| Compound | Case | Method | Remark | ⟨d⟩ of the stretching bonds [angstrom] | Cartesian IFC between the bonded atoms in the bond direction [eV/Å²] | Relative contribution of the named vibration to the band [%] |
|---|---|---|---|---|---|---|
| amorphous SiO2 with 4.1 OH/nm² | band of the symmetric Si-O stretch of OH bonded to Si (one mode per cell) at the reacting site after the step O-H* + SiMe3Cl → O-SiMe3* + HCl, simulation cell of 1.5 nm² | r2SCAN+rVV10 | one small patch, and a learned potential made the glass; the product may have lower forms | 1.623 | 26.7 | 64 |